HSE06 run on interstitial O in amorphous In-Ga-Zn oxide (In:Ga:Zn = 2:1:3), at a site where it rests at charge 0 as a peroxide ion, with O bonded to Zn at 2.01 Å, Ga at 2.13 Å, Zn at 2.39 Å, and O bonded to Zn at 1.98 Å, Zn at 2.09 Å, In at 2.50 Å (remark: a learned potential made the glass; not checked against measurements, and a related check on crystals missed; a single hole may be bound too weakly; one site in one model; includes a lasting rearrangement of the glass) finished: transition level below conduction band (-1/-2) = 0.72 eV, transition level above valence band (-1/-2) = 1.39 eV
r2SCAN+rVV10 run on surface-fluorinated (-111)-oriented monoclinic HfO2 (fluorine areal density 18.3 nm⁻²), surface Hf atom (bonded to 4 F and 4 O; 2.2 Å below the adsorbate-free surface's top heavy atom) beside intact adsorbed EtCOOH, surface coverage 0.76 nm⁻² (remark: the surface is metastable, as it has a lower form; a bond of the surface opens) finished: shortest bond length Hf-F = 1.89 Å, longest bond length Hf-F = 2.24 Å, shortest bond length Hf-O = 2.08 Å, longest bond length Hf-O = 2.42 Å
r2SCAN molecular dynamics run on Si(100)-(2×1), with one F on each dimer atom, one impact of a neutral 25 eV Xe atom, incident along the normal, aimed at a point 0.1 Å from the highest Si atom, on a line that passes 0.59 Å from F 1.5 Å above the top and 0.10 Å from Si at the top, slab at 0 K, depths below the host's highest atom, negative above it (remark: one trajectory, not a mean) finished: depth of the projectile (at 60.7 fs) = -1.93 Å, depth of the projectile (at 76.7 fs) = -1.31 Å, depth of the projectile (at 131.9 fs) = -0.06 Å, depth of the projectile (at 257.3 fs) = 0.32 Å, depth of the projectile (at 374.3 fs) = -1.32 Å, depth of the projectile (at 440.3 fs) = -2.57 Å
RPBE//rev-vdW-DF2 run on Co(EtCp)2 adsorbed on Si-terminated CoSi2(111) precovered with 2.0 (EtCp) per nm², 1.49 nm² of surface per periodic cell (remark: the same calculation in rev-vdW-DF2 missed its lab check on clean surfaces; the search may have missed a lower arrangement of the layer) finished: adsorption energy (negative if bound) = 0.36 eV